crystal; case; theory; remark; result
fluorinated bixbyite In2O3(111), with 3.4 bridging F per nm²; "surface In atom (bonded to 5 O, and to O of the adsorbate; 1.6 Å below the adsorbate-free surface's top heavy atom) beside reacted acetylacetone (enol) (split into C5H7O2 (on In) and H (on O)), coverage 0.56 per nm²"; r2SCAN ΔSCF on r2SCAN+rVV10 geometries; "its lab check passed, but had no case like this; other products may be lower"; "In 3d5/2 binding energy shift relative to the substrate peak 0.19 eV; In 3d5/2 initial-state shift vs. the substrate line 0.14 eV; final-state contribution to the In 3d5/2 core-level shift relative to the substrate peak 0.05 eV"
amorphous InGaZnO4 with 6.9 OH per nm²; "In atom (in ClHInO; bonded to O and Cl, and to 3 O of the surface) of the adsorbed product of the step O-InCl2* + H2O → O-InCl(OH)* + HCl (earlier: InCl3 monomer binds at O-H and loses Cl as HCl), coverage 0.86 per nm²"; r2SCAN ΔSCF on r2SCAN+rVV10 geometries; "its lab check passed, but had no case like this; one small patch, and a learned potential made the glass; the surface is metastable, as it has a lower form; the product may have lower forms"; "In 3d5/2 binding energy shift relative to the substrate peak 0.93 eV; In 3d5/2 initial-state shift vs. the substrate line 0.69 eV; final-state contribution to the In 3d5/2 core-level shift relative to the substrate peak 0.24 eV"
bare Cu(100); "In atom (in CH3In; bonded to C, and to 4 Cu of the surface) of reacted InMe3 (split into CH3In (on Cu) and 2 × CH3 (on Cu)), coverage 0.99 per nm²"; RPBE ΔSCF on r2SCAN+rVV10 geometries; "not checked against measurements; other products may be lower"; work-function-corrected In 3d5/2 core-level shift relative to In bonded to 3 C in gaseous InMe3 (adsorbate-free surface Φ added) -1.86 eV
pristine InAs(110); "surface In atom (bonded to 3 As, and to N of the adsorbate; 0.2 Å below the adsorbate-free surface's top heavy atom) beside the adsorbed product of the step NH3 → NH2* + H* (NH3 dissociates at a bond to H), coverage = 0.64/nm2"; PBEsol ΔSCF on r2SCAN+rVV10 geometries; "its lab check passed, but had no case like this; the product may have lower forms"; In 3d5/2 binding energy shift relative to the substrate peak -0.24 eV